| Formula | System | Functional | ΔE$_{ZPE}$ of the product state, referenced to the separated reactants [eV] |
|---|---|---|---|
| clean Si(111)-2×2 with adatoms | reaction PH2C(CH3)3(g) → PH2* + C(CH3)3* (dissociative adsorption; PH2 goes to the Si rest atom and C(CH3)3 to the Si adatom) at an adatom and the nearest rest atom (bare Si and bare Si), 1.54 nm² cell | r2SCAN+rVV10 | 0.00 |